Compound & Case & Functional & Remark & Result \\
\hline
CO adsorbed on bare Ti(0001) & coverage 0.84 per nm², intact & r2SCAN+rVV10 & this method missed its lab check; the slab's magnetism is unchecked; the slab's magnetism is probably much exaggerated & adsorption energy, defined as E(adsorbate/surface) − E(surface) − E(free adsorbate) -3.53 eV \\
O$_2$/InP(110), clean surface & molecular adsorbate, areal density 0.68 nm⁻² & rev-vdW-DF2//r2SCAN+rVV10 & the same calculation in r2SCAN+rVV10 missed its lab check; a bond of the surface opens & adsorption energy, defined as E(adsorbate/surface) − E(surface) − E(free adsorbate) -1.36 eV \\
HNEt2 adsorbed on bare RuAl(110) & molecular adsorbate, areal density 1.00 nm⁻² & vdW-DF2 & the same calculation in r2SCAN+rVV10 missed its lab check & adsorption energy, defined as E(adsorbate/surface) − E(surface) − E(free adsorbate) -0.85 eV \\
Hf(OtBu)4 adsorbed on amorphous Si3N4 with 4.3 NH2 and 4.3 NH per nm² & molecular adsorbate, areal density 0.43 nm⁻² & r2SCAN+rVV10 & not checked against measurements; one small patch, and a learned potential made the glass; the surface is metastable, as it has a lower form & adsorption energy, defined as E(adsorbate/surface) − E(surface) − E(free adsorbate) -1.18 eV \\
OH adsorbed on TiN(111), with a full layer of NH in the places of the next N & coverage 1.08 per nm², intact & r2SCAN+rVV10 & not checked against measurements; an idealized termination; a bond of the surface opens & adsorption energy, defined as E(adsorbate/surface) − E(surface) − E(free adsorbate) -2.94 eV \\
SiMe2(NMe2)2 adsorbed on hydroxylated bixbyite Y2O3(111), with 3.1 bridging OH per nm² & coverage 0.52 per nm², intact & HSE06-D3//r2SCAN+rVV10 & not checked against measurements & adsorption energy, defined as E(adsorbate/surface) − E(surface) − E(free adsorbate) -1.19 eV \\
PhSH adsorbed on Ru(0001), with a quarter layer of O in hcp hollows (2×2) & molecular adsorbate, areal density 0.99 nm⁻² & r2SCAN+rVV10 & not checked against measurements; at best metastable, as a reacted form is lower in r2SCAN+rVV10 & adsorption energy, defined as E(adsorbate/surface) − E(surface) − E(free adsorbate) -1.81 eV \\
CO/AlN(10$\bar{1}$0), clean surface & molecular adsorbate, areal density 1.08 nm⁻² & HSE06-D3//r2SCAN+rVV10 & not checked against measurements & adsorption energy, defined as E(adsorbate/surface) − E(surface) − E(free adsorbate) -0.85 eV \\
Rh(EtCp)(chd) adsorbed on Rh(111) & chd: 1,3-cyclohexadiene & optB88-vdW//rev-vdW-DF2 & the same calculation in rev-vdW-DF2 missed its lab check & energy of adsorption (negative = exothermic) -1.52 eV; formation energy with Rh(s), CH$_4$(g) and H$_2$(g) as reference states 12.20 eV \\
RuCp2 adsorbed on Si(111), with one CH3 on each top Si atom & molecular adsorbate, areal density 0.87 nm⁻² & RPBE-D3//r2SCAN+rVV10 & not checked against measurements & adsorption energy, defined as E(adsorbate/surface) − E(surface) − E(free adsorbate) -0.38 eV \\
NiO on Ni(111) & - & RPBE//rev-vdW-DF2 & the same calculation in rev-vdW-DF2 missed its lab check & energy of adsorption (negative = exothermic) -3.14 eV; formation energy with Ni(s), H$_2$O(g) and H$_2$(g) as reference states 1.63 eV \\
HfCl$_4$ adsorbed on α-cristobalite SiO$_2$(101) with 2.4 –OSi(CH3)3 and 2.4 –OH per nm² & molecular adsorbate, areal density 0.61 nm⁻² & rev-vdW-DF2//r2SCAN+rVV10 & not checked against measurements; distant slab atoms move, so it may depend on the cell's size; one of several forms of this termination & adsorption energy, defined as E(adsorbate/surface) − E(surface) − E(free adsorbate) -0.75 eV \\
SiH$_2$Cl$_2$ on 4H-SiC(0001) terminated by one H atom per surface Si atom & molecular adsorbate, areal density 1.02 nm⁻² & HSE06-D3//r2SCAN+rVV10 & not checked against measurements & adsorption energy, defined as E(adsorbate/surface) − E(surface) − E(free adsorbate) -0.37 eV \\
atomic N adsorbed on hydroxylated monoclinic HfO$_2$(001), with 7.6 bridging OH per nm² & 0.95 adsorbates per nm² & ωB97M-V//r2SCAN+rVV10 & not checked against measurements; a bond of the surface opens & adsorption energy, defined as E(adsorbate/surface) − E(surface) − E(free adsorbate) -1.45 eV; adsorption energy with respect to 1/2 N$_2$(g) 3.56 eV \\
TiCl$_4$ on the bare (110) surface of rutile TiO$_2$ & molecular adsorbate, areal density 0.87 nm⁻² & RPBE-D3//r2SCAN+rVV10 & not checked against measurements; depends on the slab's thickness; at best metastable, as a reacted form is lower in r2SCAN+rVV10 & adsorption energy, defined as E(adsorbate/surface) − E(surface) − E(free adsorbate) -0.66 eV \\
adsorption system of Br$_2$ on hydroxylated Al$_2$O$_3$(0001) (α phase), 15.3 bridging OH nm^-2 & molecular adsorbate, areal density 0.73 nm⁻² & ωB97M-V//r2SCAN+rVV10 & not checked against measurements & adsorption energy, defined as E(adsorbate/surface) − E(surface) − E(free adsorbate) -0.53 eV \\
HF adsorbed on the clean p(2×2) Si$_{0.5}$Ge$_{0.5}$(100) surface with buckled dimers & molecular adsorbate, areal density 0.82 nm⁻² & RPBE-D3//r2SCAN+rVV10 & the same calculation in r2SCAN+rVV10 missed its lab check; one random arrangement of the alloy & adsorption energy, defined as E(adsorbate/surface) − E(surface) − E(free adsorbate) -0.17 eV \\
Mo(110) with adsorbed SiH$_3$ and no other surface species or termination layer & molecular adsorbate, areal density 0.89 nm⁻² & rev-vdW-DF2 & the same calculation in r2SCAN+rVV10 missed its lab check; at best metastable, as a reacted form is lower in r2SCAN+rVV10 & adsorption energy, defined as E(adsorbate/surface) − E(surface) − E(free adsorbate) -3.79 eV \\
TiCl$_4$ on GaN(0001) with the top Ga atoms 75% NH$_2$- and 25% NH$_3$-covered & molecular adsorbate, areal density 0.95 nm⁻² & RPA+rSE@PBEsol//r2SCAN+rVV10 & not checked against measurements; the slab has an unscreened polarization field & adsorption energy, defined as E(adsorbate/surface) − E(surface) − E(free adsorbate) -0.49 eV \\
NH$_2$/freestanding 1L-MoS$_2$ with V_S in the top S plane at a concentration of 1 per 16 sites of that plane & molecular adsorbate, areal density 0.72 nm⁻² & RPBE-D3//r2SCAN+rVV10 & not checked against measurements & adsorption energy, defined as E(adsorbate/surface) − E(surface) − E(free adsorbate) -2.87 eV \\
CH$_3$CHCH$_2$ on the (211) surface of iridium precovered with 3.7 oxygen atoms per nm² & cell cross-section 1.09 nm^2 & rev-vdW-DF2 & this method missed its lab check on clean surfaces & energy of adsorption (negative = exothermic) -1.31 eV; ΔE$_{ads}$ relative to the clean surface (positive = weaker adsorption) 0.69 eV \\
Sb(OEt)3 adsorbed on bare Cu(111) & molecular adsorbate, areal density 0.67 nm⁻² & vdW-DF2 & the same calculation in r2SCAN+rVV10 missed its lab check; partly dissociated, with a bond stretched by over 18% & adsorption energy, defined as E(adsorbate/surface) − E(surface) − E(free adsorbate) -1.06 eV \\
C(CH$_2$)CHCHCHCH ring adsorbed on the silicon-terminated (210) face of HfSi (axes ordered b < c < a) & - & rev-vdW-DF2 & this method missed its lab check & energy of adsorption (negative = exothermic) -2.49 eV; E$_{form}$ using CH$_4$ gas and H$_2$ gas as references 5.35 eV \\
Si$_2$H$_6$/hydroxylated m-ZrO$_2$($\bar{1}$11), bridging OH density 4.5 nm⁻² & molecular adsorbate, areal density 0.75 nm⁻² & RPBE-D3//r2SCAN+rVV10 & not checked against measurements; a bond of the surface opens & adsorption energy, defined as E(adsorbate/surface) − E(surface) − E(free adsorbate) -0.45 eV \\